DFT results

Task: estimate the HSE06 hybrid DFT result for Ag2 La1 Mg1 (R-3m).
Answer: bulk modulus K 52 GPa

Q: What does SevenNet-l3i5 (machine-learned potential) give for Ge3 S1 Se2 Y6 (C2/m) ((001) plane strained biaxially by +0.75%)?
A: The V/N is 25.1 Å3/atom.

Task: estimate the r2SCAN meta-GGA result for Ag1 Cu1 In1 (I4mm).
Answer: calculated electronic band gap 0.00 eV

Task: estimate the r2SCAN meta-GGA result for NbRuIrCu (Pmmm).
Answer: e-ph coupling constant 0.430 and mean free path of electrons at 300 K 4.547 nm

Q: What does DFT (PBEsol) give for HgMoO4 (C2/c)?
A: The static dielectric constant κ is 12.9.

Task: estimate the r2SCAN meta-GGA result for Cu1 Pd1 Si2 (P4/mmm).
Answer: density ρ 7.028 g/cm^3, average distance from each atom to its closest neighbor 2.662 Å, lattice parameter a 3.772 Å, lattice parameter c 3.756 Å and mean distance between the silicon site and the 8 closest atoms 2.662 Å

Task: estimate the DFT (PBEsol) result for C1 Hf1 N3 Zr3 (Pm-3m).
Answer: bulk modulus K 267 GPa

Q: What does HSE06 hybrid DFT give for C1 Ca2 La4 N1 Sn2 (I4/mmm)?
A: The transverse wave speed cT in a polycrystalline solid is 2.969 km/s and the Debye characteristic temperature from elastic data is 327.5 K.